MnTa4S8 (P63/mmc, no. 194); DFT (r2SCAN); bare plasma frequency ω_pl: 2.13 eV; root-mean-square Fermi velocity: 3.03 ×10⁵ m/s; bulk resistivity × electron mean free path: 34.2 ×10⁻¹⁶ Ω m²; ħω_p,min: 1.28 eV; largest principal plasma frequency: 2.44 eV; ρλ product along the best axis: 26.0 ×10⁻¹⁶ Ω m²
ScMgIn2 (Cmcm, no. 63); DFT (r2SCAN); bare plasma frequency ω_pl: 4.11 eV; root-mean-square Fermi velocity: 6.52 ×10⁵ m/s; bulk resistivity × electron mean free path: 20.1 ×10⁻¹⁶ Ω m²; ħω_p,min: 3.82 eV; largest principal plasma frequency: 4.32 eV; ρλ product along the best axis: 19.3 ×10⁻¹⁶ Ω m²